At the r2SCAN+rVV10//rev-vdW-DF2 level, the reaction Ti(CH3)Cl3* + SiH3* → Ti(CH3)Cl2* + SiH3Cl* on Si-terminated C49-TiSi2(021) (axes a < c < b) (remark: the same calculation in rev-vdW-DF2 missed its lab check; the barrier may be too low, as DFT didn't follow the whole path; DFT didn't follow the whole path) shows an E_act vs. separately adsorbed reactants of 1.20 eV.

At the GGA-PBEsol level, polar orthorhombic (Pca21) ZrO2 with Y on 6.25% of the cation sites and Ta on 6.25% of the cation sites ((001) film at 0% biaxial strain, one quasi-random Zr28Y2Ta2O64 cell, lowest unconstrained path found for polarization reversal in 32 formula units) (remark: not checked against measurements; its saddle is one of uniform reversal) shows a polarization reversal barrier of 32.5 meV per formula unit.

According to HSE06 hybrid DFT, a substitutional tantalum impurity at the tin site in rutile tin(IV) oxide (defect charge of +1) has a smallest eigenvalue of the on-site force-constant matrix of Ta of 22.1 eV/Å², an intermediate principal value of the onsite force-constant tensor Φii of the tantalum atom of 26.8 eV/Å² and a largest eigenvalue of the on-site force-constant matrix of Ta of 35.7 eV/Å².

At the DD-r2SCAN level, a defect pair of an oxygen-on-nitrogen antisite defect and a nitrogen vacancy in sinoite (disilicon dinitride oxide) (lowest-energy structure taken separately for each charge) (remark: the supercell may bias an open shell's anisotropy; not checked against measurements) shows a lowest eigenvalue of the elastic dipole tensor in charge state -1, with the Fermi level at the VBM (positive for lattice expansion) of -9.4 eV, a middle principal elastic dipole moment at charge -1, Fermi level at VBM (sign convention: positive expands the crystal) of 2.0 eV and a P1 in the -1 charge state for EF = Ev (elastic dipole principal values ordered P1 ≥ P2 ≥ P3, positive for dilatation of the crystal) of 15.6 eV.

According to r2SCAN+rVV10, initially bare α-quartz SiO2(0001), closed by siloxane bridges, after adsorbing 0.7 HCl per nm² (1.44 nm² cell) (remark: a rebuilt layer, which a real surface needn't reach) has a mean QTAIM (Bader) atomic charge of added Cl bonded to 1 Si of -0.78 e and a d(Cl-Si), mean for added Cl bonded to 1 Si of 2.010 Å.

According to rev-vdW-DF2//r2SCAN+rVV10, TaCl5 on clean MgO(100) (molecular adsorption, coverage 0.71 nm⁻²) (remark: not checked against measurements; a bond of the surface opens) has an E_ads (negative for stable adsorption) of -2.39 eV.

At the PBEsol + a Boltzmann size-effect model level, Li2IrIn (F-43m) (no grain boundaries, completely diffuse surface scattering, orientation average) (remark: not checked against measurements; its bulk resistivity comes from a calculation that missed its lab check) shows an electrical resistivity at T = 295 K for a square cross-section interconnect line with 5 nm width of 29.2 uOhm cm, an electrical resistivity at T = 295 K for a square cross-section interconnect line with 10 nm width of 18.3 uOhm cm, an electrical resistivity at T = 295 K for a square cross-section interconnect line with 20 nm width of 12.7 uOhm cm and an electrical resistivity at T = 295 K for a square cross-section interconnect line with 50 nm width of 9.37 uOhm cm.

At the harmonic transition-state theory on rev-vdW-DF2 level, CHCHO* dissociation into HCO* and CH* on Ir(211) (remark: this method missed its lab check on barriers) shows a log10 of the forward rate constant in s⁻¹ at 200 °C of 3.1, a log10 of the forward rate constant in s⁻¹ at 300 °C of 4.8, a log10 of the forward rate constant in s⁻¹ at 400 °C of 6.0 and a log10 of the backward rate constant in site⁻¹ s⁻¹ at 300 °C and unit coverages of 0.0.

According to ωB97M-V//ωB97X-D3(BJ), the ionizing electron–Fe(C2H4)(CO)4 collision in the gas phase that yields the Fe(CO)4 cation, a neutral C2H4 fragment and 2 free electrons (remark: not checked against measurements; far from the other functionals; the double hybrid and the other functionals disagree; a ground state's spin is unsure) has a minimum energy thermochemically required for the reaction at 0 K of 8.07 eV.

According to DD-r2SCAN, a gallium vacancy in CuAu-I ordered In0.5Ga0.5As (P-4m2) (chemically ordered alloy, most stable configuration at every charge state) (remark: not checked against measurements) has a lowest eigenvalue of the elastic dipole tensor in charge state -2, with the Fermi level at the VBM (positive for lattice expansion) of -8.2 eV, a middle principal elastic dipole moment at charge -2, Fermi level at VBM (sign convention: positive expands the crystal) of -4.7 eV and a P1 in the -2 charge state for EF = Ev (elastic dipole principal values ordered P1 ≥ P2 ≥ P3, positive for dilatation of the crystal) of -1.8 eV.

At the BEEF-vdW on rev-vdW-DF2 geometries level, an ordered monolayer of the thiol C4H10S (R-SH → RS* + ½ H2, R = butyl) on adsorbate-free Co(0001) surface (coverage 3.81 molecules nm⁻², 1 per surface cell) (remark: this kind of calculation missed its lab check; such changes were mostly too negative) shows a ΔΦ of -1.71 eV.

According to HSE06 on r2SCAN geometries, an In atom (bonded to 6 O; 2.67 Å from the defect) at interstitial H (charge -1; as a hydroxyl; nearest metals Zn at 2.5 Å, Ga at 2.5 Å, In at 2.7 Å, In at 2.8 Å and Ga at 3.0 Å) in amorphous In-Ga-Zn oxide (In:Ga:Zn = 3:2:1) (remark: such values missed their lab check, which had only other elements; a learned potential made the glass; metals trap two of the electrons, and in HSE06 such forms are almost never as stable as charge +1) has a C_Q(¹¹⁵In) of 137 MHz.

At the scalar-relativistic r2SCAN level, a pair of neutral Ni and Mo atoms in vacuum (lowest electronic state found, relative to the separated-atom limit) (remark: not checked against measurements) shows a potential energy of interaction with the atoms 2 Å apart of -1.033 eV and a potential energy of interaction with the atoms 2.2 Å apart of -1.380 eV.

At the HSE06 hybrid DFT level, interstitial Au in zinc-blende InP (F-43m) (with the pure elements as reservoirs) (remark: a lower state may be missing; not checked against measurements) shows a ΔHf (EF = E_VBM + Eg/2) of 1.77 eV, a preferred defect charge q with the electron chemical potential at mid-gap of 1 e and a defect formation energy at the valence band maximum (q = +1) of 1.06 eV.

According to r2SCAN-D4//ωB97X-D3(BJ), the gas-phase reaction e + Ge(O)H → GeH + O⁺ + 2e (remark: not checked against measurements) has a minimum energy thermochemically required for the reaction at 0 K of 18.49 eV.

According to CCSD(T)//PBE0-D3(BJ), the gas-phase reaction Co(MeCp)(chd) → Co(MeCp) + chd (chd: 1,3-cyclohexadiene) (remark: not checked against measurements; a large T1 diagnostic; the program warned about an electronic state) has an enthalpy of bond dissociation at 298 K of 341.9 kJ/mol.